First-principles data

Crystal	Symmetry	Method	Result
PrNdN$_{2}$	R-3m, no. 166	r2SCAN meta-GGA	E$_{f}$ -1.54 eV per atom
C$_{4}$H$_{8}$O$_{8}$V	Aea2, no. 41	r2SCAN+U+rVV10	mean Bader effective charge Q$_{B}$ of V 2.14 e; mean Bader effective charge Q$_{B}$ of H 0.39 e; mean Bader effective charge Q$_{B}$ of C 1.09 e; mean Bader effective charge Q$_{B}$ of O -1.20 e
Zn$_{3}$Ni$_{5}$Fe$_{16}$O$_{32}$	P1, no. 1	r2SCAN+U	d$_{NN}$(Fe–O) 1.86 Å; d$_{NN}$(Zn–O) 1.93 Å; d$_{NN}$(Ni–O) 2.01 Å
RbLi2AcI6	R-3	r2SCAN+rVV10	occupied I 5p band centre relative to the VBM -0.98 eV
Zr$_{2}$AlSi$_{2}$	Immm, no. 71	r2SCAN meta-GGA	mean Bader effective charge Q$_{B}$ of Zr 1.35 e; mean Bader effective charge Q$_{B}$ of Al 1.16 e; mean Bader effective charge Q$_{B}$ of Si -1.93 e
Sn$_{5}$W$_{8}$O$_{22}$	P6$_{3}$/m, no. 176	r2SCAN+U	bulk modulus B$_{0}$ 74 GPa
SrRh$_{4}$B	P6/mmm, no. 191	r2SCAN meta-GGA	volume per atom 15.7 Å3/atom
Pd$_{3}$Au$_{2}$Sn	Cmmm, no. 65	r2SCAN meta-GGA	volume per atom 16.7 Å3/atom
NbW$_{6}$Mo$_{5}$	Immm, no. 71	r2SCAN meta-GGA	ρ × λ (worst axis) 11.1 ×10⁻¹⁶ Ω m²
Mg$_{6}$CuAg	I4/mmm, no. 139	r2SCAN meta-GGA	N(E$_{F}$) 0.29 per eV per atom
C$_{32}$H$_{18}$F$_{4}$	P-1, no. 2	HSE06 hybrid DFT	calculated minimum direct band gap 2.74 eV; calculated energy gap including spin-orbit interaction 2.58 eV
CaCu$_{2}$P$_{2}$	I4/mmm, no. 139	r2SCAN meta-GGA	Ca-3d N(E$_{F}$) per eV per Ca atom 0.24; Cu-3d N(E$_{F}$) per eV per Cu atom 0.074; P-3p N(E$_{F}$) per eV per P atom 0.24
CaGaAlSe$_{4}$	P4/nbm, no. 125	r2SCAN+rVV10	d$_{NN}$(Ga–Se) 2.40 Å; d$_{NN}$(Al–Se) 2.41 Å; d$_{NN}$(Ca–Se) 3.16 Å
Hf$_{5}$O$_{2}$N$_{5}$	C2/m, no. 12	r2SCAN meta-GGA	CIELAB lightness L* 52; CIE a* 3; yellowness (b*) -3; chroma C* 4
LaBi$_{2}$O$_{4}$F	P4/mmm, no. 123	r2SCAN meta-GGA	average electron effective mass 0.32 m₀
SrSn$_{2}$GeBr$_{8}$	P2/m, no. 10	r2SCAN+rVV10	average electron effective mass 0.81 m₀